Simulation summary

zinc-blende GaP, complex of a substitutional Si impurity at the Ga site and a Ga vacancy, charge +1, spin 3/2, about Cs symmetry, nucleus: P with 4 Ga at 2.36 to 2.37 Å, 6.7 Å from the atom with the most spin, mean of 2 alike | HSE (remark: the ground state is unsure; the isotropic part lacks core polarization) | isotropic hfcc a(³¹P): 13.2 MHz | b(³¹P) (A∥ = a + 2b): 6.21 MHz